Simulation summary

compound & space group & functional & mixing energy relative to YLuO3 and YLuS3 in the R32 structure [meV/atom] \\
\hline
Lu2O5SY2 & C2 & DFT-r2SCAN & 92.35 \\